AlGa6InS2Te6 in No. 8; rev-vdW-DF2; electron effective mass m* 0.37 m0
As2CsNaPt in No. 63; r²SCAN; electron effective mass m* 0.97 m0
MgPb4S2Se3 in No. 160; r²SCAN; electron effective mass m* 0.26 m0
PSbSnSr2 in No. 8; LAK; electron effective mass m* 0.41 m0
Ag2CaO4Sr in No. 2; HLE17; electron effective mass m* 0.47 m0
ordered Sn0.75Si0.25O2 in No. 115; r²SCAN; electron effective mass m* 0.39 m0
HgSe2Te2Zn3 in No. 8; r²SCAN; electron effective mass m* 0.08 m0
InGaSSe in P3m1, sheet, 4 layers; r²SCAN+D3(BJ); electron effective mass m* 0.19 m0
Hf2PdNiSi2 in R3m; LDA (remark: doubtful); electron effective mass m* 0.68 m0
O7Sb2Te2 in No. 12; MVS; electron effective mass m* 0.78 m0
AtBrMg in No. 12, sheet, 1 layer; LDA; electron effective mass m* 0.25 m0
Mg4HgPbSe4Te2 in Cm; r²SCAN (remark: doubtful); electron effective mass m* 0.26 m0
ordered Mg0.75Cd0.25Se in No. 215; r²SCAN; electron effective mass m* 0.19 m0
HfS5SeSn2 in No. 8; HSE06+D3; electron effective mass m* 0.76 m0
Cl6H3K2Na in No. 12; r²SCAN; electron effective mass m* 0.49 m0
PtSe6Sn2 in No. 162; r²SCAN; electron effective mass m* 0.51 m0